{"compound": "α-iron tetraphosphide", "method": "PBEsol", "energy of formation [eV per atom]": -0.49}
{"compound": "potassium metaborate", "space_group": "R3̄c", "method": "revPBE", "energy of formation [eV per atom]": -2.19, "observed": "formation enthalpy = -981.6 kJ/mol (298.15 K)"}
{"compound": "iridium(IV) sulfide", "space_group": "Pnma", "method": "HSE06, corrected for spin-orbit coupling", "energy of formation [eV per atom]": -0.55, "observed": "formation enthalpy = -33 kcal/mol, or -0.477 eV/atom (298 K)"}
{"compound": "anatase titania", "method": "rVV10", "lattice constant a [Å]": 3.817, "lattice constant c [Å]": 9.681, "observed": "a = 3.793, c = 9.512 Å (anatase)"}